Computed values

r2SCAN+rVV10 run on Cs2RbAl2AsSe3 in Pnma finished: density = 4.03 g/cm³, energy above competing phases = 22 meV/atom, cohesive energy = 3.56 eV/atom
r2SCAN meta-GGA run on Ti2Rh6B in Fm-3m finished: density = 10.00 g/cm³, energy above competing phases = -62 meV/atom, cohesive energy = 6.09 eV/atom, states at Fermi level = 0.56 per eV per atom
r2SCAN+rVV10 run on CuAlSeS in I212121 finished: density = 4.25 g/cm³, energy above competing phases = 8 meV/atom, cohesive energy = 4.26 eV/atom
r2SCAN meta-GGA run on Pt5Cd2AlSi7 in Imm2 finished: density = 9.29 g/cm³, energy above competing phases = 6 meV/atom, cohesive energy = 4.99 eV/atom, states at Fermi level = 0.26 per eV per atom
r2SCAN meta-GGA run on CdIn2GeN4 in I-42m finished: density = 6.83 g/cm³, energy above competing phases = 13 meV/atom, cohesive energy = 3.70 eV/atom
r2SCAN meta-GGA run on Bi9Sc6Ga8IrO36 in P2 finished: density = 6.60 g/cm³, energy above competing phases = 60 meV/atom, cohesive energy = 5.08 eV/atom
r2SCAN+rVV10 run on B4AsP3 in P-43m finished: density = 3.62 g/cm³, energy above competing phases = 14 meV/atom, cohesive energy = 5.25 eV/atom
DFT (PBEsol) run on Ca2YNiGa3 in Imm2 finished: density = 4.77 g/cm³, energy above competing phases = 47 meV/atom, states at Fermi level = 0.64 per eV per atom
r2SCAN+rVV10 run on Rb4Sr2ZrNbO7N in P1 finished: density = 4.16 g/cm³, energy above competing phases = 71 meV/atom, cohesive energy = 5.23 eV/atom
r2SCAN meta-GGA run on BaLaPt4 in F-43m finished: density = 14.25 g/cm³, cohesive energy = 5.76 eV/atom, states at Fermi level = 0.745 per eV per atom
r2SCAN meta-GGA run on Nb2MoGe in P42/mmc finished: density = 9.04 g/cm³, energy above competing phases = 69 meV/atom, cohesive energy = 5.91 eV/atom, states at Fermi level = 0.46 per eV per atom
r2SCAN+rVV10 run on Mg4Sc5In3S16 in P1 finished: density = 3.24 g/cm³, energy above competing phases = 12 meV/atom, cohesive energy = 4.72 eV/atom
r2SCAN+rVV10 run on SbSe2 in C2/m finished: density = 5.27 g/cm³, energy above competing phases = 25 meV/atom, cohesive energy = 2.95 eV/atom
r2SCAN meta-GGA run on Mg2InN in P63/mmc finished: density = 4.35 g/cm³, cohesive energy = 3.21 eV/atom, states at Fermi level = 0.192 per eV per atom
r2SCAN meta-GGA run on Ni3Pt2Ga10 in I4/mmm finished: density = 8.82 g/cm³, energy above competing phases = 22 meV/atom, cohesive energy = 4.03 eV/atom, states at Fermi level = 0.35 per eV per atom
r2SCAN meta-GGA run on Au4Al3 in I4/mmm finished: density = 12.49 g/cm³, energy above competing phases = 21 meV/atom, cohesive energy = 3.85 eV/atom, states at Fermi level = 0.14 per eV per atom
r2SCANh run on Ag15InSn7TcSe8S16 in P1 finished: density = 5.14 g/cm³, energy above competing phases = 62 meV/atom
r2SCAN meta-GGA run on Ba5Sc2Nb14O23F2 in I4/mmm finished: density = 6.53 g/cm³, energy above competing phases = 36 meV/atom, cohesive energy = 6.63 eV/atom, states at Fermi level = 0.15 per eV per atom
r2SCAN meta-GGA run on Cu2VI5 in Cm finished: density = 5.37 g/cm³, energy above competing phases = 33 meV/atom, cohesive energy = 2.78 eV/atom, states at Fermi level = 0.61 per eV per atom
r2SCAN meta-GGA run on Ni16GaSi31H in Cm, treated as non-magnetic finished: density = 4.94 g/cm³, cohesive energy = 4.89 eV/atom, states at Fermi level = 0.277 per eV per atom
r2SCAN meta-GGA run on FeCo4Ni5 in Cmmm finished: density = 9.02 g/cm³, energy above competing phases = 22 meV/atom, cohesive energy = 4.73 eV/atom, states at Fermi level = 0.76 per eV per atom
r2SCAN meta-GGA run on K2Si2O5 in Ibam finished: density = 2.40 g/cm³, energy above competing phases = 39 meV/atom, cohesive energy = 5.50 eV/atom; vs expt.: K2Si2O5 (phase not stated): density 2.5 g/cm³
r2SCAN meta-GGA run on KNa3GeNb2TeO12 in R3 finished: density = 4.37 g/cm³, energy above competing phases = 38 meV/atom, cohesive energy = 5.04 eV/atom
r2SCAN+U run on MgNiSiO4 in Imma finished: density = 4.35 g/cm³, energy above competing phases = 27 meV/atom